DFT results

crystal; case; theory; remark; shift of the vacuum level from the unmodified surface, relative to the potential deep in the slab [eV]
OH-covered m-ZrO2(001) with 7.5 nm⁻² bridge-bonded OH, after one-for-one Br-for-OH exchange of 3.7 OH nm⁻²; 1.07 nm^2 surface supercell; HSE06//r²SCAN+rVV10; -; 0.91
Ge(110) whose top Ge atoms each carry one H, after 17.7 O per nm² have adsorbed; 1.36 nm^2 surface supercell; HSE06//r²SCAN+rVV10; "a rebuilt layer, which a real surface needn't reach; r2SCAN+rVV10 missed its lab check on level shifts"; 2.13
reconstructed clean β-Si3N4(0001) surface after replacement of 2.0 N atoms per nm² with 3 Br each; 1.50 nm^2 surface supercell; r²SCAN+rVV10; a rebuilt layer, which a real surface needn't reach; 0.27
initially bare tetragonal SrTiO3(001), SrO-ended, after replacing 0.8 O per nm² by 2 Cl each; 1.21 nm² cell; RPBE//r²SCAN+rVV10; -; 1.56
GaN(10-10), bare before modification, with each of 6.1 N per nm² replaced by 3 F; 0.99 nm^2 surface supercell; HSE06//r²SCAN+rVV10; a rebuilt layer, which a real surface needn't reach; 2.98
surface-hydroxylated hexagonal La2O3(0001) with a rearranged, OH-bearing structure, after replacement of 2.5 × 10¹⁴ OH/cm² with Cl; 1.20 nm^2 surface supercell; rev-vdW-DF2//r²SCAN+rVV10; a rebuilt layer, which a real surface needn't reach; 0.96
Br-substituted, initially bare wurtzite ZnO(10-10) (3.0 O nm⁻² removed, 2 Br added per O removed); 1.34 nm^2 surface supercell; r²SCAN+rVV10; a rebuilt layer, which a real surface needn't reach; 0.39
4H-SiC(000-1) with one H per top C atom, after an uptake of 2.0 O nm⁻²; 0.98 nm^2 surface supercell; HSE06//r²SCAN+rVV10; "a rebuilt layer, which a real surface needn't reach; on the hexagonally stacked one of this polytype's two terraces; r2SCAN+rVV10 missed its lab check on level shifts"; 0.55
initially clean GaAs(110) after adsorption of 1.5 F atoms per nm²; 1.35 nm^2 surface supercell; rev-vdW-DF2//r²SCAN+rVV10; "a rebuilt layer, which a real surface needn't reach; r2SCAN+rVV10 missed its lab check on level shifts"; 0.27
initially bare α-quartz SiO2(0001), closed by siloxane bridges, after replacing 0.7 O per nm² by S; 1.44 nm^2 surface supercell; RPBE//r²SCAN+rVV10; -; -0.02
initially clean α-Al2O3(1-102) slab in which 0.8 oxygen atoms per nm² have each been exchanged for 2 Cl; 1.22 nm^2 surface supercell; HSE06//r²SCAN+rVV10; -; 0.87